Calculated properties

electron-impact ion-pair formation from gas-phase MoSF3 giving MoF3⁺ and S⁻ / r²SCAN-D4//ωB97X-D3(BJ) (remark: not checked against measurements) / thermochemical threshold energy at 0 K: 11.40 eV
gas-phase ion-pair formation e⁻ + Rh(CO)(CNMe) → Rh(CNMe)⁻ + CO⁺ + e⁻, CNMe: methyl isocyanide / B2GP-PLYP-D3(BJ)//ωB97X-D3(BJ) (remark: not checked against measurements) / thermochemical threshold energy at 0 K: 14.79 eV
the gas-phase dissociative ionization e⁻ + BMe2(OiPr) → BMe2 + OiPr⁺ (rearranged) + 2 e⁻ / CCSD(T)//ωB97X-D3(BJ) (remark: not checked against measurements) / thermochemical threshold energy at 0 K: 11.64 eV
dissociative (e,2e) reaction of gas-phase Si3Cl8 leading to atomic Cl and rearranged SiCl3SiCl2SiCl2⁺, parent molecule: octachlorotrisilane / r²SCAN-D4//ωB97X-D3(BJ) (remark: not checked against measurements) / thermochemical threshold energy at 0 K: 11.47 eV
the gas-phase dissociative electron attachment e⁻ + GeH(OMe)2 → GeH(OMe) + OCH3⁻ / ωB97M-V//ωB97X-D3(BJ) (remark: not checked against measurements) / thermochemical threshold energy at 0 K: 0.57 eV
loss of a neutral Au atom on electron ionization of gaseous Au(PH3) to leave PH3⁺ and 2 free electrons / r²SCAN-D4//ωB97X-D3(BJ) (remark: not checked against measurements) / thermochemical threshold energy at 0 K: 10.86 eV
gas-phase dissociative electron attachment e⁻ + Si(nPr)Cl3 → Si(nPr)Cl2 + Cl⁻ / CCSD(T)//ωB97X-D3(BJ) (remark: not checked against measurements) / thermochemical threshold energy at 0 K: 1.28 eV
gas-phase ion-pair formation e⁻ + TaCl4(OtBu) → TaCl4⁻ + OtBu⁺ (rearranged) + e⁻ / r²SCAN-D4//ωB97X-D3(BJ) (remark: not checked against measurements; a ground state's spin is unsure) / thermochemical threshold energy at 0 K: 8.46 eV
PF3⁺ + Cr(PF3) + 2e⁻ fragmentation channel of gas-phase Cr(PF3)2 under electron impact / ωB97M-V//ωB97X-D3(BJ) (remark: not checked against measurements) / thermochemical threshold energy at 0 K: 11.71 eV
gas-phase dissociative electron attachment e⁻ + GeMe2I2 → GeMe2I + I⁻ / PBE0-D3(BJ)//ωB97X-D3(BJ) (remark: not checked against measurements) / thermochemical threshold energy at 0 K: -0.05 eV
the gas-phase ion-pair formation e⁻ + TiCl3(NEtMe) → TiCl2(NEtMe)⁺ (rearranged) + Cl⁻ + e⁻ / ωB97M-V//ωB97X-D3(BJ) (remark: not checked against measurements) / thermochemical threshold energy at 0 K: 7.91 eV
gas-phase dissociative electron attachment e⁻ + InMePh → InMe⁻ + Ph / ωB97M-V//ωB97X-D3(BJ) (remark: not checked against measurements) / thermochemical threshold energy at 0 K: 1.45 eV
OH⁺ + TaCl4 + 2e⁻ fragmentation channel of gas-phase TaCl4(OH) under electron impact / ωB97M-V//ωB97X-D3(BJ) (remark: not checked against measurements) / thermochemical threshold energy at 0 K: 17.26 eV
gas-phase dissociative electron attachment e⁻ + ZnCl(OMe) → Zn(OMe) + Cl⁻ / PBE0-D3(BJ)//ωB97X-D3(BJ) (remark: not checked against measurements) / thermochemical threshold energy at 0 K: 0.87 eV
gas-phase ion-pair formation e⁻ + BCl2(OPh) → BCl2⁺ + OPh⁻ + e⁻ / ωB97M-V//ωB97X-D3(BJ) (remark: not checked against measurements) / thermochemical threshold energy at 0 K: 10.01 eV
electron-impact ion-pair formation from gas-phase GaOCl giving GaO⁺ and Cl⁻ / CCSD(T)//ωB97X-D3(BJ) (remark: not checked against measurements) / thermochemical threshold energy at 0 K: 10.25 eV
gas-phase dissociative ionization e⁻ + GeCl2(OiPr) → GeCl2⁺ + OiPr + 2 e⁻ / B2GP-PLYP-D3(BJ)//ωB97X-D3(BJ) (remark: not checked against measurements) / thermochemical threshold energy at 0 K: 11.96 eV
gas-phase ion-pair formation e⁻ + GeMe2Cl → GeMeCl⁺ + CH3⁻ + e⁻ / CCSD(T)//ωB97X-D3(BJ) (remark: not checked against measurements) / thermochemical threshold energy at 0 K: 10.51 eV
the gas-phase dissociative ionization e⁻ + CoOI2 → CoOI⁺ (rearranged) + I + 2 e⁻ / CCSD(T)//ωB97X-D3(BJ) (remark: not checked against measurements; includes a large, rough spin-orbit shift; a ground state's spin is unsure) / thermochemical threshold energy at 0 K: 10.13 eV
O-loss channel forming PO(OH)⁻ in DEA to gaseous PO2(OH) / PBE0-D3(BJ)//ωB97X-D3(BJ) (remark: not checked against measurements) / thermochemical threshold energy at 0 K: 4.48 eV
dissociative ionization of gaseous IrH(PF3)3 to IrH(PF3)2⁺ + PF3 + 2e⁻ by electron impact / ωB97M-V//ωB97X-D3(BJ) (remark: not checked against measurements) / thermochemical threshold energy at 0 K: 10.01 eV
the gas-phase dissociative ionization e⁻ + CoCp → Co⁺ + Cp + 2 e⁻ / PBE0-D3(BJ)//ωB97X-D3(BJ) (remark: not checked against measurements) / thermochemical threshold energy at 0 K: 10.45 eV
gas-phase dissociative ionization e⁻ + SnCl4(NHMe2) → SnCl4⁺ + HNMe2 + 2 e⁻ / B2GP-PLYP-D3(BJ)//ωB97X-D3(BJ) (remark: not checked against measurements) / thermochemical threshold energy at 0 K: 12.13 eV
the gas-phase ion-pair formation e⁻ + NbI2 → NbI⁺ + I⁻ + e⁻ / r²SCAN-D4//ωB97X-D3(BJ) (remark: not checked against measurements) / thermochemical threshold energy at 0 K: 7.57 eV